DFT results

| formula | space group | method | E_f [eV/atom] |
|---|---|---|---|
| La3HgO2 | P4mm | r2SCAN meta-GGA | -2.21 |
| tetragonal Pd2Mn | I4/mmm | r2SCAN meta-GGA | -0.43 |